Computed values

## ordered NiNb2S4Te0.5Se1.5 in P1
PET-OMat-S (machine-learned potential) results
remark: doubtful: it includes the strain energy of another functional's geometry
energy of mixing from NiNb2S4Se2 and NiNb2S4Te2 in the C2/m structure: 0.882 meV/atom